| formula | symmetry | system | method | remark | result |
|---|---|---|---|---|---|
| wurtzite AlN | P63mc | vacancy of N next to interstitial H, charge +1, spin 1/2, about C1 symmetry, nucleus: N with 4 Al at 1.85 to 1.90 Å, 1.85 Å from the atom with the most spin, mean of 2 alike | DD-PBE0 on HSE06 geometries | this charge is never the stable one | isotropic ¹⁴N hfcc 14.3 MHz; ¹⁴N anisotropic hyperfine constant b (A∥ = a + 2b) 1.94 MHz; ∫(ρ↑ − ρ↓) dV over the atom's Voronoi cell 0.042 electrons |
| Rh2Sb | Pnma, no. 62 | at the r2SCAN equilibrium geometry, lattice constants ordered b < a < c | r²SCAN + spin-orbit coupling + Boltzmann transport with a constant relaxation time | the same calculation in r2SCAN missed its lab check on Hall coefficients for a constant mean free path | weak-field ordinary Hall coefficient at 295 K with the magnetic field along the a axis 0.252 ×10⁻¹⁰ m³/C; ordinary Hall coefficient R_0 at 295 K in a weak field parallel to b (negative for electron-like carriers) 8.40 ×10⁻¹⁰ m³/C; ordinary part of the weak-field Hall coefficient at 295 K for H//c (R_H < 0 if electron-like) 4.13 ×10⁻¹⁰ m³/C; orientation-averaged normal Hall coefficient at 295 K (low field, negative for n-type conduction) 4.26 ×10⁻¹⁰ m³/C |
| one Ag dopant at a first-layer Ru lattice site of the Ru(10-10) slab | - | - | r²SCAN+rVV10 on rescaled rev-vdW-DF2 geometries | the same calculation in rev-vdW-DF2 missed its lab check on pure metals | formation energy of substitutional Ag on the Ru site (referenced to the elemental solids) 0.07 eV; ΔE_seg (this site minus the equivalent site at 4.6 Å depth) -1.73 eV |
| the aqueous reaction H2O + Si(OH)3(SiH2OH) → SiH3(OH) + Si(OH)4 | - | undissociated molecules at 1 mol/L in pure water, no explicit solvent | LC-ωPBE-D3(BJ)/SMD//B3LYP-D4 | checked against only a few measurements | Gibbs free energy of reaction at 25 °C -124.7 kJ/mol |
| the Si vacancy on Rh-terminated Pnma Rh2Si(100) | - | ideal cut, lowest-energy termination | PBEsol + transition-state theory with r²SCAN vibrations | the same calculation in r2SCAN missed its lab check on pure metals' adatoms | log10 of the single-defect diffusivity in the [010] direction in cm² s⁻¹ at 300 °C -16.3; log10 of the surface mass-transport diffusivity δD (cm³/s) at 100 °C along [010], stoichiometric crystal -43.2; log10 of the surface mass-transport diffusivity δD (cm³/s) at 300 °C along [010], stoichiometric crystal -31.8; log10 of the surface mass-transport diffusivity δD (cm³/s) at 400 °C along [010], stoichiometric crystal -28.6 |
| bare W(110) | - | S atom (in C4H9S; bonded to C, and to 3 W of the surface) of reacted BuSH (split into C4H9S (on W) and H (on W)), coverage 0.88 per nm² | r²SCAN ΔSCF on r²SCAN+rVV10 geometries | not checked against measurements; other products may be lower | core-level S 2p3/2 binding-energy shift (relative to S bonded to H and C in gaseous BuSH, after adding the adsorbate-free surface's work function) -1.17 eV; initial-state part of the S 2p3/2 shift (relative to S bonded to H and C in gaseous BuSH, after adding the adsorbate-free surface's work function) 2.41 eV; final-state (screening) part of the S 2p3/2 shift (relative to S bonded to H and C in gaseous BuSH, after adding the adsorbate-free surface's work function) -3.58 eV |
| methyl-terminated amorphous SiO2 with residual OH (2.8 Si-CH3 and 1.4 OH per nm²), a model of SiOCH | - | full inhibitor layer of aniline (bound by aniline → C6H6N* + H*, opening a bond of the surface), 1.45 nm² slab cell, inhibitor loading 4.1 molecules/nm² | r²SCAN+rVV10 | one patch of a glass that a learned potential made; sensitive to the site; the slab may have a lower form; this layer may not form | fractional surface coverage by the molecules' van der Waals spheres 0.88; maximum opening diameter 2.2 Å; average layer height above the surface, taken at the molecules' uppermost atoms 5.3 Å |
| amorphous HfO2 with 6.7 OH/nm² | - | reaction O-H* + BuCN → O-(BuCN·H)* (BuCN = pentanenitrile), 1.19 nm² supercell | r²SCAN+rVV10 | not checked against measurements; one patch of a glass that a learned potential made | reaction energy with the products still adsorbed, referenced to the separated reactants -1.27 eV |
| surface reaction CH3C(O)NCH(ads) + O(ads) → CH3C(O)NC(ads) + OH(ads) on Rh(111) | - | - | harmonic transition-state theory on rev-vdW-DF2 | this method missed its lab check on barriers | log10(k_f/s⁻¹) at 200 °C, per site at unit coverages -1.1; log10(k_f/s⁻¹) at 300 °C, per site at unit coverages 1.6; log10(k_f/s⁻¹) at 400 °C, per site at unit coverages 3.4; log10 of the reverse rate constant in s⁻¹ at 300 °C, per site at unit coverages -0.1 |
| the gas-phase dissociation AuMe(CO) → AuMe + CO | - | - | ωB97M-V//ωB97X-D3(BJ) | not checked against measurements | dissociation energy at 0 K 1.43 eV |
| the gas-phase dissociation acac → CH3CCHC(O)CH3 + O | - | parent molecule: the neutral radical of the acetylacetonato ligand | ωB97M-V//ωB97X-D3(BJ) | not checked against measurements | dissociation energy at 0 K 5.52 eV |
| InGaZnO4 | P2/m | Fe on Ga's site, Ga and Zn ordered in rows, charge 0, spin 5/2, about Cs symmetry, nucleus: O with 1 Fe at 1.89 Å, 2 Zn at 1.97 Å and 1 Ga at 2.17 Å, 1.89 Å from the atom with the most spin | r²SCAN on HSE06 geometries | - | ¹⁷O NQCC 1.69 MHz; ∫(ρ↑ − ρ↓) dV over the atom's Voronoi cell 0.195 electrons |
| polar o-Hf0.5Zr0.5O2 co-doped with cation-site Gd (3.12%) and anion-site F (1.56%) | - | fully relaxed, single Zr16Hf15GdO63F SQS | hybrid DFT (HSE06) | not checked against measurements; 4f levels left out | calculated band gap E_g (counting any defect levels) 5.7 eV |
| GeSi3 | P-4m2, no. 115 | germanium-site rhodium (Rh(Ge)), alloy with an ordered atomic arrangement | DD-RSH-CAM | this method missed its lab check on levels | emission bandwidth at 300 K for electron capture by a center of charge +1 0.20 eV |
| the gas-phase reaction CoCl3 → CoCl2 + Cl | - | - | a collision-limit estimate on ωB97M-V//PBE0-D3(BJ) | not checked against measurements | upper bound on log10(k∞/s⁻¹) at 200 °C -1.5; upper bound on log10(k∞/s⁻¹) at 300 °C 1.5; upper bound on log10(k∞/s⁻¹) at 400 °C 3.6 |
| [Zn(H2O)6]²⁺ + C6H4N3⁻ = [Zn(C6H4N3)(H2O)5]⁺ + H2O (aqueous) | - | ligand, in any protonation state: benzotriazole | PBE0-D3(BJ)/SMD//B3LYP-D4 with 12 explicit outer waters | the same calculation in ωB97M-V/SMD missed its lab check; the method's mean absolute error on like measurements is 2.2 log units | decadic logarithm of the complexation constant at 25 °C 4.1 |
| calcium- and hafnium-codoped wurtzite AlN, with 12.5% and 12.5% of cation sites occupied, respectively | - | fully relaxed, single Al36Ca6Hf6N48 SQS | r²SCAN+rVV10 | not checked against measurements | a lattice parameter 3.257 Å; c 5.075 Å |
| amorphous mixed oxide of indium, gallium and zinc in the atomic proportions 1:3:2 | - | Zn atom (bonded to 5 O at 1.92 to 2.24 Å), quenched, defect-free, sample ID 3 | LAK on r²SCAN geometries | such values missed their lab check; a learned potential made the glass | C_Q (e²qQ/h) of ⁶⁷Zn 9.4 MHz |
| coherently strained Ir on V(100) | - | 3 ML film | r²SCAN+rVV10 | the slab's magnetism may be an artefact | E_vac − E_F 5.86 eV; shortest interfacial bond length to substrate V 2.52 Å; first-layer Bader charge per atom -0.88 e; top-layer spin magnetic moment per atom (Hirshfeld, absolute value) 0.00 μ_B; d-band center of the topmost atomic layer (E_F = 0) -1.97 eV |
| adsorbed N(CH3)3 on Al/Co-terminated CoAl(110) | - | - | r²SCAN+rVV10//rev-vdW-DF2 | the same calculation in rev-vdW-DF2 missed its lab check on binding energies; the slab's lower magnetic state isn't used | harmonic ΔG_ads at 200 °C, 10 Pa 0.30 eV; harmonic ΔG_ads at 300 °C, 10 Pa 0.55 eV; harmonic ΔG_ads at 400 °C, 10 Pa 0.79 eV |
| clean rutile TiO2(110) surface | - | etch step *Ti + *OH + HCl(g) → *Ti-Cl + H2O(g) (HCl turning OH into H2O; once the site has reacted with 1 HCl), 1.15 nm² surface cell | RPBE//r²SCAN+rVV10 | not checked against measurements; a better way to the gas may need less; no saddle was found; sensitive to the slab's thickness | overall energy barrier, desorption included (largest energy rise from any state to any later state) 0.83 eV |
| near-interfacial (V_O + H) defect in the a-Al2O3/bixbyite In2O3(001) heterostructure | - | 4.7 Å deep in bixbyite-phase In2O3, relative to interface 1 | HISS | one site in one model; a metastable level in HSE06; the passivant doesn't stay bonded at the defect; the same calculation in HSE06 missed its lab check | E(+2/+1) − E_V in bixbyite In2O3 1.88 eV |
| gaseous Bi2I6 in the saturated vapor over solid BiI3 | - | layer structure, SG R-3, 2 f.u./primitive cell | rev-vdW-DF2 | this method missed its lab check on differences between like compounds; melting and decomposition are ignored; this functional's sublimation energies depend on the pseudopotentials | mole fraction at T(P_vap = 1 Torr) 1.1e-05 |
| monoclinic O2Zr | P21/c, no. 14 | oxygen-site chlorine (Cl(O)), ground-state structure at each charge state q | hybrid DFT (HSE06) | the supercell may bias an open shell's anisotropy; not checked against measurements | CTL (0/-1) referenced to the valence band edge, cell volume changed hydrostatically by -1.5% 5.160 eV; CTL (0/-1) referenced to the valence band edge, cell volume changed hydrostatically by +1.5% 5.116 eV; defect level E(0/-1) − E_v, (001) biaxial strain of -2% 5.295 eV; defect level E(0/-1) − E_v, (001) biaxial strain of +2% 5.008 eV; (0/-1) charge transition level above the VBM at -1% strain under uniaxial stress along [100] 5.166 eV; (0/-1) charge transition level above the VBM at +1% strain under uniaxial stress along [100] 5.089 eV |